Computed values

A surface Co atom (bonded to 9 Co, and to I of the adsorbate; 0.1 Å above the adsorbate-free surface's top heavy atom; one of 4 alike) beside intact adsorbed SiH2I2 on pristine Co(0001) (coverage 1.19 × 10¹⁴ cm⁻²) was studied in r2SCAN+rVV10 (remark: at best metastable, as a reacted form is lower), where its smallest bonded Co–Co distance equals 2.44 Å, its largest bond length d(Co–Co) equals 2.49 Å and its bond length between surface Co and adsorbate I equals 2.69 Å.